Simulation summary

Calculations on Yb4AmO(BO3)3 in Cm with DFT-r2SCAN yield an unsigned on-site spin magnetic moment (Yb, w/ SOC) of 0.12 μB, an unsigned on-site spin magnetic moment (Am, w/ SOC) of 5.75 μB and a net spin moment μ_S from a spin-orbit calculation of 0.32 μB per formula unit.

With DFT-r2SCAN, we obtain for Au3PtBa2Ge4 in P-4m2 a Ba 5p orbital occupancy per atom of 6.0, a barium 5p band centre (filled states only, Fermi level at zero) of -13.44 eV, a Pt 5d orbital occupancy per atom of 9.1, a platinum 5d band centre (filled states only, Fermi level at zero) of -3.19 eV, an Au 5d orbital occupancy per atom of 9.6 and a gold 5d band centre (filled states only, Fermi level at zero) of -5.09 eV.